Calculated properties

amorphous ternary oxide containing indium and gallium in a mole ratio of 1 to 5, Ga atom (bonded to 4 O at 1.81 to 1.86 Å) (the higher in coupling of 2 such), no defects, quench #3 by r2SCAN with semicore states (remark: such values missed their lab check; a learned potential made the glass) → gallium-71 quadrupolar coupling C_Q 17.4 MHz
amorphous ternary oxide containing indium and gallium in a mole ratio of 1 to 2, Ga atom (bonded to 4 O at 1.84 to 1.88 Å), no defects, quench #6 by LAK on r2SCAN geometries (remark: such values missed their lab check; a learned potential made the glass) → gallium-71 quadrupolar coupling C_Q -18.1 MHz
amorphous In-Ga-Zn-O (In:Ga:Zn = 5:1:3), Ga atom (bonded to 4 O; 3.37 Å from the defect) at an O vacancy holding one H (charge +1; as H on metal; the missing O was bonded to 3 In and 1 Zn; nearest metals Zn at 1.9 Å, In at 2.1 Å, In at 2.2 Å, In at 2.8 Å and Zn at 3.0 Å) by HSE06 on r2SCAN geometries (remark: such values missed their lab check; a learned potential made the glass) → gallium-71 quadrupolar coupling C_Q -20.2 MHz
amorphous In-Ga-Zn-O (In:Ga:Zn = 2:1:2), Ga atom (bonded to 4 O at 1.84 to 1.89 Å), no defects, quench #5 by r2SCAN with semicore states (remark: such values missed their lab check; a learned potential made the glass) → gallium-71 quadrupolar coupling C_Q 29.4 MHz
amorphous In-Ga-Zn-O (In:Ga:Zn = 1:4:1), Ga atom (bonded to 4 O at 1.84 to 1.94 Å), no defects, quench #8 by LAK on r2SCAN geometries (remark: such values missed their lab check; a learned potential made the glass) → gallium-71 quadrupolar coupling C_Q -12.9 MHz
amorphous In-Ga-Zn-O (In:Ga:Zn = 2:3:1), Ga atom (bonded to 4 O; 2.97 Å from the defect) at interstitial H (charge +1; as a hydroxyl; nearest metals Ga at 2.4 Å, In at 2.5 Å, Ga at 2.5 Å, Ga at 2.8 Å and Ga at 3.0 Å) by r2SCAN meta-GGA (remark: such values missed their lab check; a learned potential made the glass; includes a lasting rearrangement of the glass; the sign means little, as η is near 1) → gallium-71 quadrupolar coupling C_Q 7.2 MHz, EFG tensor asymmetry 0.90
amorphous ternary oxide containing indium and gallium in a mole ratio of 2 to 1, Ga atom (bonded to 5 O; 3.92 Å from the defect) at an O vacancy holding one H (charge -1; as H on metal; the missing O was bonded to 1 In and 2 Ga; nearest metals In at 1.7 Å, Ga at 1.9 Å, Ga at 2.4 Å, In at 3.2 Å and Ga at 3.4 Å) by r2SCAN meta-GGA (remark: such values missed their lab check; a learned potential made the glass; it may ionize in a larger cell; metals trap two of the electrons, and in HSE06 such forms are almost never as stable as charge +1) → gallium-71 quadrupolar coupling C_Q 12.5 MHz, EFG tensor asymmetry 0.39
amorphous Ga2O3, Ga atom (bonded to 5 O at 1.89 to 2.01 Å), defect-free, quenched sample 5 by LAK on r2SCAN geometries (remark: such values missed their lab check; a learned potential made the glass) → gallium-71 quadrupolar coupling C_Q 6.3 MHz